Calculated properties

At the binary-encounter-Bethe (BEB) theory on G0W0 levels//ωB97X-D3(BJ) level, gaseous CoOF (name: fluorooxocobalt) (remark: not checked against measurements) shows a total electron-impact ionization cross section at 15 eV of 0.388 Å², a total electron-impact ionization cross section at 20 eV of 1.52 Å², a total electron-impact ionization cross section at 30 eV of 3.25 Å², a total electron-impact ionization cross section at 50 eV of 5.08 Å², a total electron-impact ionization cross section at 70 eV of 5.82 Å² and a total electron-impact ionization cross section at 100 eV of 6.20 Å².